First-principles data

[rev-vdW-DF2] α-cristobalite SiO2(101) surface with 4.9 single silanol groups per nm², band of the bend of CH bonded to two C and Ru (mixed with the C-C stretch of CH bonded to two C and Ru; the highest in wavenumber of 6 such; 2 modes per cell) at the reacting site after the step O-H* + RuCpEt(CO)2 → O-Ru(C5H5)(CO)2* + C2H6, cell area 1.6 nm² (remark: such values missed their lab check in r2SCAN+rVV10; the product may have lower forms): intensity-weighted band centre (harmonic) = 1411 cm⁻¹
[rev-vdW-DF2] (10-10) face of beta-Si3N4 carrying 4.5 NH2 sites and 4.5 NH sites per nm², band of the N-H stretch of hydrogen-bonded NH2 bonded to Hf and Si (one mode per cell) at the reacting site after the step N-H* + Hf(NMe2)4 → N-Hf(NMe2)3* + HNMe2, cell area 1.3 nm² (remark: such values missed their lab check in r2SCAN+rVV10; the product may have lower forms): harmonic vibrational frequency = 3042 cm⁻¹
[r²SCAN+rVV10] pristine Ru(0001), band of the symmetric Ru-C stretch of CH bonded to two C and Ru (one mode per cell) at the reacting site after the step RuCp2 → C10H9Ru* + H* (RuCp2 dissociates at a C-H bond of a ring), cell area 1.0 nm² (remark: such values missed their lab check in r2SCAN+rVV10; the product may have lower forms): harmonic vibrational frequency = 341 cm⁻¹, harmonic frequency of the deuterated isotopologue (D replacing H) = 322 cm⁻¹
[GGA-PBEsol] Si(001)-(2×1) slab with the remaining surface sites passivated by hydrogen, band of the rock of GeH3 bonded to Ge (2 modes per cell) at the reacting site after the step Ge2H6(g) → Ge2H5* + H* (at the two atoms of one dimer (bare Si and bare Ge)), cell area 2.4 nm² (remark: the product may have lower forms): intensity-weighted band centre (harmonic) = 436 cm⁻¹
[HSE06 at r²SCAN's lattice] wurtzite GaN in P63mc, Ge on Ga's site next to interstitial N, charge +1, C1 but nearly Cs symmetry, local vibrational mode: the highest of 4, mainly a stretch of N-N: harmonic frequency = 1338 cm⁻¹
[r²SCAN] bixbyite In2O3 in No. 206, nearest-neighbor O_i–O_i pair, charge -2, C1 symmetry, local vibrational mode: the 4th highest of 5, mostly of atoms other than the defect's O and O (remark: its lab check passed, but had no case like this): harmonic frequency = 677 cm⁻¹, harmonic frequency with ¹⁸O replacing ¹⁶O at both O sites of the defect = 676 cm⁻¹
[r²SCAN+rVV10] Si0.5Ge0.5(100), with OH on each dimer's Si and H on its Ge, on alternate sides of the row, band of the symmetric Mo-O stretch of O bonded to Mo (one mode per cell) at the reacting site after the step O-H* + MoO2Cl2 → O-MoO2Cl* + HCl, 1.2 nm² cell (remark: one random arrangement of the alloy; the product may have lower forms): harmonic vibrational frequency = 992 cm⁻¹, harmonic frequency of the deuterated isotopologue (D replacing H) = 992 cm⁻¹
[rev-vdW-DF2] amorphous InGaZnO4 with 6.9 OH per nm², band of the bend of OH bonded to Ga and In (mixed with the Hf-O stretch of OH bonded to Hf and In; the lower in wavenumber of 2 such; one mode per cell) at the reacting site before the step O-H* + O-HfCl3* → (O)2HfCl2* + HCl (earlier: HfCl4 binds at O-H and loses Cl as HCl), 1.2 nm² cell (remark: such values missed their lab check in r2SCAN+rVV10; one small patch, and a learned potential made the glass): harmonic vibrational frequency = 571 cm⁻¹
[GGA-PBEsol] hydroxylated (-111) face of monoclinic-phase HfO2 with singly coordinated OH at 2.3 nm⁻² and bridging OH at 2.3 nm⁻², band of the bend of OH bonded to two Hf (mixed with the bend of SiH bonded to Hf and two O; the 2nd highest in wavenumber of 4 such; one mode per cell) at the reacting site after the step O-H* + SiH3(NSi2H6) → O-SiH3* + disilazane, cell area 1.3 nm² (remark: such values missed their lab check in r2SCAN+rVV10; the product may have lower forms): harmonic vibrational frequency = 925 cm⁻¹
[rev-vdW-DF2] GaAs(110), with one OH on each top Ga and one H on each top As, band of the O-H stretch of OH bonded to Ga (the higher in wavenumber of 2 such; one mode per cell) at the reacting site after the step O-H* + SiMe3(NMe2) → O-SiMe3* + HNMe2, 1.4 nm² cell (remark: the product may have lower forms): harmonic vibrational frequency = 3654 cm⁻¹
[rev-vdW-DF2] hydroxylated (0001) surface of α-Al2O3 at a bridging OH coverage of 15.3 nm⁻², band of the O-H stretch of weakly hydrogen-bonded OH bonded to two Al (one mode per cell) at the reacting site after the step O-SiMe3* + TiCl4 → O-TiCl3* + SiMe3Cl (earlier: SiMe3(NMe2) binds at O-H and loses NMe2 as HNMe2), cell area 1.4 nm² (remark: such values missed their lab check in r2SCAN+rVV10; the product may have lower forms): harmonic vibrational frequency = 3521 cm⁻¹
[GGA-PBEsol] pristine Ir(111), band of the rock of CH3 bonded to Si (mixed with the antisymmetric Si-C stretch of CH3 bonded to Si; the 2nd highest in wavenumber of 3 such; 2 modes per cell) at the reacting site before the step SiMe3* → SiMe2* + Me* (earlier: SiMe3(NMe2) dissociates at its bond to NMe2), cell area 1.0 nm² (remark: such values missed their lab check in r2SCAN+rVV10): intensity-weighted band centre (harmonic) = 697 cm⁻¹
[r²SCAN] ZnO, nearest-neighbor N_O–Si_Zn pair, charge +1, Cs symmetry, local vibrational mode: the highest of 10, shared by the defect's N and Si (remark: its lab check passed, but had no case like this): harmonic frequency = 925 cm⁻¹, ω_harm (defect ²⁸Si → ³⁰Si) = 915 cm⁻¹, ν̃_harm (¹⁴N → ¹⁵N at the defect's N) = 904 cm⁻¹
[GGA-PBEsol] bare Mo(110), band of the antisymmetric C-H stretch of CH3 bonded to Al and Mo (one mode per cell) at the reacting site after the step AlHMe2 → AlMe2* + H*, 1.1 nm² cell (remark: such values missed their lab check in r2SCAN+rVV10; the product may have lower forms): harmonic vibrational frequency = 3031 cm⁻¹
[rev-vdW-DF2] bare Ge(100), with buckled dimers (p(2×2)), band of the rock of CH3 bonded to Si (mixed with the antisymmetric Si-C stretch of CH3 bonded to Si; the 3rd highest in wavenumber of 3 such; 2 modes per cell) at the reacting site after the step SiMe3(NMe2) → SiMe3* + NMe2*, 1.3 nm² cell (remark: the product may have lower forms): intensity-weighted band centre (harmonic) = 672 cm⁻¹
[r²SCAN] CuAu-I ordered InGaAs2 in P-4m2, Be on Ga's site next to interstitial H, In and Ga in alternate (001) planes (the real alloy is mostly random), charge 0, Cs symmetry, local vibrational mode: the 6th highest of 6 (remark: the cell may be too small; may lie within the host's longitudinal optical band): harmonic frequency = 279 cm⁻¹
[GGA-PBEsol] AlN(10-10) with NH2 and H coadsorbed one per site on all first-layer Al and N atoms respectively, band of the antisymmetric N-H stretch of weakly hydrogen-bonded NH2 bonded to Al (2 modes per cell) at the reacting site before the step N-H* + N-Hf(NH2)3* → (N)2Hf(NH2)2* + NH3 (earlier: HfCl4 binds at N-H and loses Cl as HCl, then NH3 replaces the grafted group's Cl with NH2, releasing HCl (three times)), cell area 0.9 nm² (remark: another conformer than in r2SCAN+rVV10): intensity-weighted band centre (harmonic) = 3471 cm⁻¹
[rev-vdW-DF2] pristine Ni(111), band of the antisymmetric Mo-O stretch of O bonded to Mo and Ni (one mode per cell) at the reacting site after the step MoO2Cl2 → MoO2Cl* + Cl*, cell area 0.8 nm² (remark: such values missed their lab check in r2SCAN+rVV10; the product may have lower forms): harmonic vibrational frequency = 786 cm⁻¹
[HSE06 at r²SCAN's lattice] hexagonal La2O3, H_i, charge -1, D3d symmetry, local vibrational mode: the highest of 3, 2-fold degenerate: harmonic frequency calculated in the 70-atom host supercell with one k-point = 1032 cm⁻¹